First-principles data

Task: estimate the LDA result for Sr2IrPtSi2 in P-4m2 (remark: doubtful: it includes the strain energy of another functional's geometry).
Answer: energy relative to the composition-weighted average of SrIrSi and SrPtSi in their P4/nmm forms -4.553 meV atom⁻¹